At the HSE06 at r²SCAN's lattice level, the Si-Ti pair (Si_Hf–Ti_Hf) in monoclinic HfO2 (charge 0, C1 symmetry) shows a mean separation of the defect's silicon atom from 3 neighbouring oxygen atoms of 1.660 Å. At the HSE06 at r²SCAN's lattice level, the Si-Ti pair (Si_Zr–Ti_Zr) in m-ZrO2 (charge 0, C1 symmetry) (remark: the structure may be metastable in r2SCAN) shows a mean separation of the defect's silicon atom from 3 neighbouring oxygen atoms of 1.646 Å.